Computed values

| crystal | space group | system | theory | remark | isotropic ⁵⁵Mn hyperfine coupling a [MHz] | axial ⁵⁵Mn hyperfine coupling b (A∥ = a + 2b) [MHz] |
|---|---|---|---|---|---|---|
| wurtzite GaN | P63mc | Ge on Ga's site next to Mn on Ga's site, charge 0, spin 5/2, about C1 symmetry, nucleus: Mn with 4 N at 2.06 to 2.11 Å, part of the defect and with the most spin | r2SCAN on HSE06 geometries | transition-metal guests' couplings missed their lab check; the orbital term is left out, and may be large | -73.9 | -0.93 |